Compound	System	Method	Remark	Result
crystalline BP (F-43m) containing 6.25 Te_P impurities per hundred P sites (2.7×10²¹ cm⁻³)	periodic array of neutral dopants, at the undoped r2SCAN lattice, no spin-orbit coupling	TASK on r2SCAN geometries	the same calculation in HSE06 missed its lab check	optical effective mass m*_opt from rigidly filling the undoped host's conduction band with as many electrons 0.418 m_e; ħω_p (unscreened, undoped host in the RBA, equal electron density) 2.97 eV
nonpolar orthorhombic Pbcn polymorph of HfO₂ at cation fractions of 6.25% Ba and 6.25% Mo	stress-free, one quasi-random Hf28Ba2Mo2O64 cell	HSE06 on r2SCAN+rVV10 geometries	not checked against measurements	theoretical bandgap (counting any defect levels) 3.4 eV
distorted cubic TaN(100) without adsorbates	surface Ta atom (bonded to 5 N, and to N of the adsorbate; 0.6 Å below the adsorbate-free surface's top heavy atom; one of 2 alike) beside intact adsorbed SiH2(NHtBu)2, coverage 0.65 per nm²	r2SCAN on r2SCAN+rVV10 geometries	the thin slab distorts; the surface is metastable, as it has a lower form	initial-state Bader charge of Ta (no core hole) 1.74 e; Ta Bader charge (core-hole state, incl. hole charge) 1.25 e; full span of initial-state Ta 4f7/2 XPS shifts within the set of like atoms (highest − lowest) 0.17 eV
amorphous oxide of In and Ga in the atomic ratio 1:5	Ga atom (bonded to 4 O; 2.68 Å from the defect) at an O vacancy holding one H (charge -1; as H on metal; the missing O was bonded to 1 In and 2 Ga; nearest metals Ga at 1.4 Å, Ga at 1.6 Å, In at 2.4 Å, Ga at 2.9 Å and Ga at 3.4 Å)	LAK on r2SCAN geometries	such values missed their lab check; a learned potential made the glass; metals trap two of the electrons, and in HSE06 such forms are almost never as stable as charge +1	⁷¹Ga quadrupole coupling constant (C_Q) 22.7 MHz
a single Ag adatom on Cu(110) under 3% of biaxial tension	-	r2SCAN+rVV10	-	adatom–surface-atom exchange energy 0.128 eV
vacuum-separated Hf₀.₅Zr₀.₅O₂ (110) slab containing 4 cation planes and constructed from the nonpolar orthorhombic structure (space group Pbcn)	indexed on a 5.0 × 5.7 × 5.2 Å cell, Hf and Zr in alternate planes, with 2 H2O taken up on each face per 39 Å² cell	r2SCAN+rVV10	not checked against measurements	interlayer relaxation between cation layers 1 and 2 relative to the bulk (numbered from the surface, averaged over both faces) -0.1 %; interlayer relaxation between cation layers 2 and 3 relative to the bulk (numbered from the surface, averaged over both faces) 0.0 %
the reaction IrCl* → Ir* + Cl* on Ir(111) precovered with 3.9 N per nm²	1.03 nm² cell	optB88-vdW//rev-vdW-DF2	this method puts whole depositions too far uphill	energy change of the surface reaction, each species adsorbed on its own 1.00 eV
amorphous oxide of Ga and Zn in the atomic ratio 2:1	Ga atom (with a share of the trapped electrons; neighbours O at 1.87, 1.91 and 2.01 Å; nearest metal Ga at 2.43 Å; 1.79 Å from the defect) at an O vacancy (charge 0; the missing O was bonded to 2 Ga and 2 Zn; nearest metals Ga at 1.6 Å, Ga at 1.8 Å, Zn at 2.5 Å, Zn at 2.6 Å and Zn at 2.8 Å)	DFT-r2SCAN	a learned potential made the glass	ns(defect) − ns(no defect) within the same atom's sphere 0.16